Relaxed structures from a DFT study of the reaction PH2C(CH3)3(g) → PHC(CH3)3* + H* (dissociative adsorption) at the two atoms of one dimer (bare Ge and bare Ge) on clean Ge(001)-2×1

They can include metastable forms and reference structures, such as a clean host or a free molecule. Learned potentials proposed many of the starting structures, and made any amorphous part.

A slab (C4Ge112H43P), relaxed in r2SCAN+rVV10 with the first 64 atoms held:
160
Lattice="16.001 0 0 0 16.001 0 0 0 27.5" pbc="T T F"
H 2 0.829 6
H 6 0.829 6
H 10.001 0.829 6
H 14.001 0.829 6
H 2 3.171 6
H 6 3.171 6
H 10.001 3.171 6
H 14.001 3.171 6
H 2 4.829 6
H 6 4.829 6
H 10.001 4.829 6
H 14.001 4.829 6
H 2 7.171 6
H 6 7.171 6
H 10.001 7.171 6
H 14.001 7.171 6
H 2 8.83 6
H 6 8.83 6
H 10.001 8.83 6
H 14.001 8.83 6
H 2 11.172 6
H 6 11.172 6
H 10.001 11.172 6
H 14.001 11.172 6
H 2 12.83 6
H 6 12.83 6
H 10.001 12.83 6
H 14.001 12.83 6
H 2 15.172 6
H 6 15.172 6
H 10.001 15.172 6
H 14.001 15.172 6
Ge 2 2 7
Ge 6 2 7
Ge 10.001 2 7
Ge 14.001 2 7
Ge 2 6 7
Ge 6 6 7
Ge 10.001 6 7
Ge 14.001 6 7
Ge 2 10.001 7
Ge 6 10.001 7
Ge 10.001 10.001 7
Ge 14.001 10.001 7
Ge 2 14.001 7
Ge 6 14.001 7
Ge 10.001 14.001 7
Ge 14.001 14.001 7
Ge 0 2 8.414
Ge 4 2 8.414
Ge 8.001 2 8.414
Ge 12.001 2 8.414
Ge 0 6 8.414
Ge 4 6 8.414
Ge 8.001 6 8.414
Ge 12.001 6 8.414
Ge 0 10.001 8.414
Ge 4 10.001 8.414
Ge 8.001 10.001 8.414
Ge 12.001 10.001 8.414
Ge 0 14.001 8.414
Ge 4 14.001 8.414
Ge 8.001 14.001 8.414
Ge 12.001 14.001 8.414
Ge 4.065 -0.001 9.822
Ge 7.989 0 9.822
Ge 12.065 -0.001 9.82
Ge 15.987 0 9.825
Ge 4.013 4 9.825
Ge 7.944 4.001 9.827
Ge 12.012 3.998 9.823
Ge 15.932 4.002 9.827
Ge 4.063 7.999 9.823
Ge 7.989 8 9.823
Ge 12.058 7.999 9.823
Ge 15.982 8 9.826
Ge 4.013 12.001 9.824
Ge 7.944 12.001 9.825
Ge 12.018 12.005 9.818
Ge 15.933 12.001 9.825
Ge 2.034 0.001 11.143
Ge 1.965 4.002 11.145
Ge 2.03 8 11.142
Ge 10.03 7.996 11.147
Ge 1.966 12.001 11.142
Ge 9.983 12.002 11.141
Ge 10.035 15.999 11.139
Ge 9.977 4.005 11.152
Ge 6.032 -0.001 11.326
Ge 14.031 -0.001 11.329
Ge 5.971 4.002 11.328
Ge 13.962 4.006 11.335
Ge 6.029 7.998 11.328
Ge 14.023 8.001 11.33
Ge 5.972 11.999 11.326
Ge 13.964 11.998 11.333
Ge 1.998 2.001 12.534
Ge 10.009 1.993 12.525
Ge 1.991 6.004 12.537
Ge 9.978 5.997 12.538
Ge 1.991 10 12.531
Ge 9.999 10.008 12.512
Ge 1.997 14.001 12.532
Ge 10.002 14.004 12.529
Ge 5.999 1.999 12.784
Ge 13.996 1.999 12.787
Ge 6 5.999 12.795
Ge 13.968 6.008 12.801
Ge 6.005 10 12.784
Ge 13.971 9.997 12.797
Ge 5.999 14 12.787
Ge 13.991 14.001 12.792
Ge 3.914 1.877 14.126
Ge 11.913 1.863 14.129
Ge 0.082 2.126 14.125
Ge 8.091 2.11 14.109
Ge 0.068 5.867 14.125
Ge 8.099 5.874 14.106
Ge 3.91 6.134 14.129
Ge 11.878 6.158 14.147
Ge 11.879 9.85 14.141
Ge 3.912 9.884 14.117
Ge 0.07 10.133 14.12
Ge 8.121 10.111 14.062
Ge 0.081 13.871 14.125
Ge 8.086 13.865 14.123
Ge 3.913 14.137 14.125
Ge 11.905 14.132 14.134
Ge 0.982 -0.001 14.912
Ge 3.011 4.005 14.915
Ge 11.016 4.001 14.881
Ge 0.955 8.001 14.912
Ge 3.011 12.01 14.909
Ge 10.998 11.996 14.893
Ge 8.987 15.99 14.919
Ge 8.826 7.994 15.15
Ge 3.374 0.006 15.736
Ge 11.38 -0.001 15.747
Ge 0.619 3.998 15.737
Ge 8.644 3.981 15.687
Ge 3.347 8.015 15.717
Ge 0.62 11.999 15.734
Ge 8.615 11.977 15.695
Ge 11.34 8.007 15.811
H 6.208 8.798 16.709
H 6.68 5.575 17.039
P 7.503 8.377 17.088
H 5.279 6.503 17.618
H 7.973 9.537 17.74
C 6.248 6.085 17.903
H 8.998 6.022 18.068
C 7.183 7.167 18.451
H 6.083 5.334 18.679
C 8.524 6.572 18.884
H 9.217 7.342 19.232
H 5.577 8.385 19.289
C 6.51 7.914 19.605
H 8.354 5.873 19.706
H 7.163 8.679 20.028
H 6.271 7.199 20.396

A slab (C4Ge112H43P), relaxed in r2SCAN+rVV10 with the first 64 atoms held:
160
Lattice="16.001 0 0 0 16.001 0 0 0 27.5" pbc="T T F"
H 2 0.829 6
H 6 0.829 6
H 10.001 0.829 6
H 14.001 0.829 6
H 2 3.171 6
H 6 3.171 6
H 10.001 3.171 6
H 14.001 3.171 6
H 2 4.829 6
H 6 4.829 6
H 10.001 4.829 6
H 14.001 4.829 6
H 2 7.171 6
H 6 7.171 6
H 10.001 7.171 6
H 14.001 7.171 6
H 2 8.83 6
H 6 8.83 6
H 10.001 8.83 6
H 14.001 8.83 6
H 2 11.172 6
H 6 11.172 6
H 10.001 11.172 6
H 14.001 11.172 6
H 2 12.83 6
H 6 12.83 6
H 10.001 12.83 6
H 14.001 12.83 6
H 2 15.172 6
H 6 15.172 6
H 10.001 15.172 6
H 14.001 15.172 6
Ge 2 2 7
Ge 6 2 7
Ge 10.001 2 7
Ge 14.001 2 7
Ge 2 6 7
Ge 6 6 7
Ge 10.001 6 7
Ge 14.001 6 7
Ge 2 10.001 7
Ge 6 10.001 7
Ge 10.001 10.001 7
Ge 14.001 10.001 7
Ge 2 14.001 7
Ge 6 14.001 7
Ge 10.001 14.001 7
Ge 14.001 14.001 7
Ge 0 2 8.414
Ge 4 2 8.414
Ge 8.001 2 8.414
Ge 12.001 2 8.414
Ge 0 6 8.414
Ge 4 6 8.414
Ge 8.001 6 8.414
Ge 12.001 6 8.414
Ge 0 10.001 8.414
Ge 4 10.001 8.414
Ge 8.001 10.001 8.414
Ge 12.001 10.001 8.414
Ge 0 14.001 8.414
Ge 4 14.001 8.414
Ge 8.001 14.001 8.414
Ge 12.001 14.001 8.414
Ge 4.065 0 9.825
Ge 7.989 0 9.825
Ge 12.061 0 9.824
Ge 15.987 0 9.825
Ge 4.019 4.001 9.827
Ge 7.941 4 9.826
Ge 12.013 3.996 9.817
Ge 15.939 3.999 9.819
Ge 4.066 8 9.828
Ge 7.988 8 9.826
Ge 12.053 8 9.825
Ge 15.986 8.001 9.823
Ge 4.02 12 9.827
Ge 7.942 12.001 9.826
Ge 12.015 12.005 9.816
Ge 15.94 12.003 9.82
Ge 2.033 0 11.144
Ge 1.969 3.999 11.139
Ge 9.976 3.999 11.142
Ge 2.03 8.002 11.143
Ge 1.969 12.003 11.139
Ge 9.979 11.999 11.139
Ge 10.031 -0.001 11.15
Ge 10.025 8 11.157
Ge 6.033 0 11.334
Ge 14.029 0 11.328
Ge 5.976 4.008 11.34
Ge 13.968 3.993 11.316
Ge 6.033 8.001 11.338
Ge 14.024 8.001 11.32
Ge 5.977 11.995 11.34
Ge 13.969 12.008 11.316
Ge 1.999 2.002 12.532
Ge 9.999 2.001 12.536
Ge 1.988 5.998 12.528
Ge 9.978 5.986 12.528
Ge 1.989 10.005 12.53
Ge 9.98 10.014 12.526
Ge 2.001 14 12.533
Ge 10.001 13.996 12.53
Ge 6.002 2.003 12.795
Ge 13.995 2 12.786
Ge 6.01 6.007 12.814
Ge 13.98 5.99 12.766
Ge 6.011 9.996 12.812
Ge 13.981 10.011 12.765
Ge 6.004 13.999 12.796
Ge 13.996 14.002 12.787
Ge 3.911 1.874 14.129
Ge 11.91 1.874 14.13
Ge 0.082 2.125 14.122
Ge 8.088 2.132 14.138
Ge 0.058 5.851 14.107
Ge 8.12 5.879 14.129
Ge 3.899 6.129 14.125
Ge 11.901 6.131 14.101
Ge 3.9 9.875 14.124
Ge 11.902 9.872 14.101
Ge 0.058 10.144 14.106
Ge 8.123 10.125 14.125
Ge 0.083 13.869 14.124
Ge 8.094 13.873 14.132
Ge 3.913 14.129 14.13
Ge 11.91 14.132 14.128
Ge 8.997 0.003 14.918
Ge 3.004 4.001 14.918
Ge 11.012 4.006 14.906
Ge 0.92 7.997 14.863
Ge 3.005 12.003 14.917
Ge 11.015 11.999 14.905
Ge 0.985 15.997 14.913
Ge 8.911 8.002 15.13
Ge 3.373 0.001 15.738
Ge 11.385 0.002 15.739
Ge 0.61 3.998 15.734
Ge 8.631 4.006 15.738
Ge 3.278 8.002 15.698
Ge 11.431 8.002 15.714
Ge 0.611 11.996 15.735
Ge 8.634 12 15.733
H 5.958 9.295 16.637
H 5.966 6.705 16.742
P 8.453 8.032 17.455
C 6.069 9.316 17.724
C 6.063 6.782 17.828
H 9.133 9.125 18.029
H 6.606 10.228 17.995
H 9.114 6.953 18.074
H 6.587 5.894 18.188
H 5.054 6.784 18.248
C 6.784 8.066 18.241
H 5.066 9.362 18.155
C 6.951 8.129 19.76
H 7.486 7.259 20.146
H 7.483 9.031 20.07
H 5.961 8.148 20.225

A slab (C4Ge112H43P), relaxed in r2SCAN+rVV10 with the first 64 atoms held:
160
Lattice="16.001 0 0 0 16.001 0 0 0 27.5" pbc="T T F"
H 2 0.829 6
H 6 0.829 6
H 10.001 0.829 6
H 14.001 0.829 6
H 2 3.171 6
H 6 3.171 6
H 10.001 3.171 6
H 14.001 3.171 6
H 2 4.829 6
H 6 4.829 6
H 10.001 4.829 6
H 14.001 4.829 6
H 2 7.171 6
H 6 7.171 6
H 10.001 7.171 6
H 14.001 7.171 6
H 2 8.83 6
H 6 8.83 6
H 10.001 8.83 6
H 14.001 8.83 6
H 2 11.172 6
H 6 11.172 6
H 10.001 11.172 6
H 14.001 11.172 6
H 2 12.83 6
H 6 12.83 6
H 10.001 12.83 6
H 14.001 12.83 6
H 2 15.172 6
H 6 15.172 6
H 10.001 15.172 6
H 14.001 15.172 6
Ge 2 2 7
Ge 6 2 7
Ge 10.001 2 7
Ge 14.001 2 7
Ge 2 6 7
Ge 6 6 7
Ge 10.001 6 7
Ge 14.001 6 7
Ge 2 10.001 7
Ge 6 10.001 7
Ge 10.001 10.001 7
Ge 14.001 10.001 7
Ge 2 14.001 7
Ge 6 14.001 7
Ge 10.001 14.001 7
Ge 14.001 14.001 7
Ge 0 2 8.414
Ge 4 2 8.414
Ge 8.001 2 8.414
Ge 12.001 2 8.414
Ge 0 6 8.414
Ge 4 6 8.414
Ge 8.001 6 8.414
Ge 12.001 6 8.414
Ge 0 10.001 8.414
Ge 4 10.001 8.414
Ge 8.001 10.001 8.414
Ge 12.001 10.001 8.414
Ge 0 14.001 8.414
Ge 4 14.001 8.414
Ge 8.001 14.001 8.414
Ge 12.001 14.001 8.414
Ge 4.064 0 9.824
Ge 7.989 0 9.825
Ge 12.06 0 9.825
Ge 15.983 0 9.826
Ge 4.015 4 9.825
Ge 7.943 4 9.825
Ge 12.017 3.996 9.82
Ge 15.935 4.001 9.825
Ge 4.063 8 9.823
Ge 7.988 8.001 9.822
Ge 12.059 8 9.822
Ge 15.983 8.001 9.826
Ge 4.014 12 9.825
Ge 7.943 12.001 9.824
Ge 12.019 12.005 9.818
Ge 15.935 12 9.825
Ge 2.031 0 11.142
Ge 1.967 4 11.143
Ge 9.98 3.999 11.141
Ge 2.031 8.001 11.141
Ge 10.031 8 11.143
Ge 1.966 12 11.144
Ge 9.981 12.002 11.138
Ge 10.03 0.001 11.152
Ge 6.031 0 11.329
Ge 14.025 0 11.334
Ge 5.973 4.002 11.328
Ge 13.966 4.003 11.332
Ge 6.029 8 11.326
Ge 14.024 8 11.329
Ge 5.972 11.999 11.328
Ge 13.967 11.999 11.332
Ge 1.996 2 12.533
Ge 9.997 2.003 12.539
Ge 1.993 6.002 12.531
Ge 9.99 5.991 12.515
Ge 1.993 9.999 12.534
Ge 9.991 10.011 12.513
Ge 1.995 14.001 12.532
Ge 9.996 13.998 12.533
Ge 5.999 2.001 12.787
Ge 13.989 2.002 12.793
Ge 6.006 6.002 12.79
Ge 13.977 6.004 12.796
Ge 6.006 10 12.787
Ge 13.977 9.997 12.794
Ge 5.998 13.999 12.789
Ge 13.989 14 12.795
Ge 3.912 1.872 14.125
Ge 11.903 1.875 14.141
Ge 0.08 2.128 14.125
Ge 8.08 2.13 14.132
Ge 0.076 5.87 14.123
Ge 8.118 5.884 14.081
Ge 3.912 6.129 14.12
Ge 11.881 6.145 14.128
Ge 3.915 9.875 14.121
Ge 11.882 9.856 14.128
Ge 0.074 10.129 14.125
Ge 8.119 10.114 14.076
Ge 0.08 13.871 14.126
Ge 8.082 13.865 14.13
Ge 3.91 14.131 14.125
Ge 11.9 14.126 14.137
Ge 0.981 0 14.913
Ge 3.009 4 14.91
Ge 10.994 4.009 14.908
Ge 0.973 7.999 14.918
Ge 3.009 12.002 14.91
Ge 10.993 11.992 14.906
Ge 8.98 15.998 14.921
Ge 8.844 8 15.139
Ge 3.373 0.002 15.737
Ge 0.619 4 15.734
Ge 8.606 4.023 15.714
Ge 3.368 8.001 15.726
Ge 0.62 11.999 15.736
Ge 8.607 11.973 15.711
Ge 11.368 15.999 15.744
Ge 11.364 8.001 15.773
P 7.542 8.027 17.135
H 6.608 6.972 17.157
H 6.68 9.142 17.169
H 9.929 6.689 18.178
H 9.993 9.239 18.215
H 8.524 5.821 18.821
C 8.304 7.997 18.819
H 8.616 10.161 18.844
C 9.137 6.718 18.93
C 9.189 9.238 18.954
H 6.534 7.137 19.766
H 6.566 8.909 19.776
H 9.61 6.69 19.915
C 7.181 8.011 19.857
H 9.646 9.236 19.947
H 7.624 7.997 20.857
